{"compound": "MnFe6Co2 (110)", "space_group": "No. 12", "method": "r2SCAN", "work function [eV]": 4.0}
{"compound": "Mn2NTe", "space_group": "Cmcm", "method": "r2SCAN", "enthalpy of formation [eV atom⁻¹]": -0.5}
{"compound": "Cu5(AsO4)3", "space_group": "No. 15", "method": "r2SCAN+U", "enthalpy of formation [eV atom⁻¹]": -1.1}
{"compound": "ScAlF6", "space_group": "R-3", "system": "(01-12) surface", "method": "r2SCAN", "IP [eV]": 10.4}
{"compound": "Cu7S3Cl4", "space_group": "No. 146", "method": "r2SCAN", "density [g/cm3]": 4.32, "formation energy with respect to competing phases [meV/atom]": 8, "E_coh per atom [eV atom⁻¹]": 3.43, "total DOS at the Fermi energy [per eV per atom]": 0.54}
{"compound": "BaAu2SnS4", "space_group": "No. 23", "method": "r2SCAN+rVV10", "net spin moment [Bohr magnetons per atom]": 0.0}
{"compound": "ZnGa2SiN4", "space_group": "No. 31", "system": "temperature: 300", "method": "r2SCAN", "c-axis phonon thermal conductivity κph at T = 300 K (Boltzmann transport equation, r²SCAN meta-GGA) [W m⁻¹ K⁻¹]": 74.42}
{"compound": "MgTaOsGa", "space_group": "No. 216", "method": "r2SCAN", "net spin moment [Bohr magnetons per atom]": 0.0}
{"compound": "BiRuO4", "space_group": "P21/c", "method": "r2SCAN+U, with PBEsol+U's ε∞", "total (electronic + ionic) dielectric constant": 66}
{"compound": "Ba3N", "space_group": "No. 193", "method": "r2SCAN+rVV10", "bulk modulus [GPa]": 14}
{"compound": "Cu2CdP8", "space_group": "P21/c", "system": "temperature: 300, bands: hse06, carriers: holes, doping: 19", "method": "strained cells' levels (r2SCAN, without spin-orbit coupling)", "hole deformation potential [eV]": 1.8}
{"compound": "MgMoO4", "space_group": "No. 214", "system": "temperature: 300", "method": "Boltzmann equation in PET-MAD, on a structure that the potential relaxed and DFT didn't", "average phonon thermal conductivity at 300 K from Boltzmann transport with an ML potential [W m⁻¹ K⁻¹]": 1.55, "lattice thermal conductivity along the most conductive direction at 300 K from the Boltzmann transport equation with a machine-learned potential [W m⁻¹ K⁻¹]": 1.55, "lowest directional lattice thermal conductivity at 300 K from the Boltzmann transport equation with a machine-learning interatomic potential [W m⁻¹ K⁻¹]": 1.55, "ratio of largest to smallest principal lattice thermal conductivity at 300 K from the phonon Boltzmann equation with a machine-learnt potential": 1.00, "mean phonon thermal conductivity κph at 300 K for isotopically pure material (Boltzmann transport, machine-learned force field) [W m⁻¹ K⁻¹]": 1.56, "mean relative phonon linewidth at 300 K (BTE, machine-learning potential) [%]": 3.84}
{"compound": "LiB4", "space_group": "Immm", "method": "r2SCAN", "enthalpy of formation [eV atom⁻¹]": 0.3}
{"compound": "LiMoO2", "space_group": "No. 2", "method": "AMSET without the carriers' screening of phonons (r2SCAN's bands fitted to HSE06's, with spin-orbit coupling)", "n-type carrier mobility at 900 K computed with AMSET [cm²/(V s)]": 2, "peak n-type thermoelectric power factor S²σ at 900 K from AMSET [μW/(cm K²)]": 11.4, "S (AMSET, ne = 10¹⁹ cm⁻³, T = 900 K) [μV/K]": -563, "peak n-type ZT at 900 K with an assumed lattice thermal conductivity": 0.73, "second-best-axis μn at 900 K computed with AMSET [cm²/(V s)]": 0.0, "polar optical phonon scattering rate of electrons in the pure crystal at 900 K [per ps]": 415.6}
{"compound": "Zr9S2", "space_group": "No. 14", "method": "r2SCAN", "avg. imaginary dielectric constant from band-to-band transitions (800–2500 nm)": 50.0, "⟨σ_abs⟩/V over the 700–1350 nm band for a small sphere in H₂O [μm² per μm³]": 4.5, "⟨σ_abs⟩/V over the 400–700 nm band for a small sphere in H₂O [μm² per μm³]": 13.9}
{"compound": "Ga4Ge2As4H5BrCl4", "space_group": "No. 156", "system": "gap: HSE06, wavelength: 589, thickness: 500", "method": "r2SCAN with spin-orbit coupling, by independent particles and with the shift to HSE06's gap, where absorption reaches 1 per μm", "photon energy at α = 1 × 10⁴ cm⁻¹ including spin-orbit coupling (SOC) [eV]": 1.45}
{"compound": "MoF3", "space_group": "P6322", "system": "temperature: 300", "method": "Boltzmann equation in the hybrid HSE06", "remark": "without scattering by spins", "direction-averaged lattice thermal conductivity κ_lat at 300 K from the HSE06 phonon BTE [W m⁻¹ K⁻¹]": 10.28, "lattice thermal conductivity along the least conductive direction at 300 K (BTE, HSE06) [W m⁻¹ K⁻¹]": 7.74, "κph anisotropy ratio (max/min, 300 K, HSE06-BTE)": 1.98}
{"compound": "BiSbAsTe3SI", "space_group": "No. 160", "method": "HSE06 with spin-orbit coupling", "Eg (HSE06+SOC) [eV]": 0.00}
{"compound": "MgVO2", "space_group": "No. 99", "system": "temperature: 300", "method": "r2SCAN+U", "remark": "without scattering by spins", "orientation-averaged κph at 300 K with all elements monoisotopic (Boltzmann transport, r2SCAN with a Hubbard U correction) [W m⁻¹ K⁻¹]": 28.79}
{"compound": "Ca3WO6", "space_group": "No. 7", "method": "r2SCAN+U", "density [g/cm3]": 5.07, "formation energy with respect to competing phases [meV/atom]": 25}
{"compound": "BeGeN2", "space_group": "Pmc21", "system": "(130) surface", "method": "r2SCAN", "surface energy per unit area [J/m^2]": 2.3}
{"compound": "Bi2Mo3Te3 (10-1)", "space_group": "No. 11", "method": "r2SCAN+rVV10", "surface energy per unit area [J/m^2]": 0.2}
{"compound": "MoZnGa3 (10-11)", "space_group": "No. 166", "method": "r2SCAN", "surface energy per unit area [J/m^2]": 0.5}
{"compound": "Sc2Cd2O", "space_group": "No. 129", "method": "r2SCAN+rVV10", "calculated band gap [eV]": 0.0}